Computed values

RPBE//rev-vdW-DF2 run on elementary step CHCHCHCHCHCH* + O* → CHCHCHCHCCH* + OH* on W(110) finished: activation barrier from the separately adsorbed reactants = 1.68 eV
rev-vdW-DF2 run on reaction between adsorbed Al(CH3CH(CH2)CH3)2 and adsorbed NiCl2 yielding Al(CH3CH(CH2)CH3)2Cl and NiCl adsorbates on aluminum-terminated NiAl(100) (remark: this method missed its lab check) finished: activation barrier from the separately adsorbed reactants = 0.58 eV